r²SCAN gives trigonal SrAlSi2 (P-3m1) a lightness (L*) of 70, a colour parameter a* of -1, a b* of -2 and a C* of 3.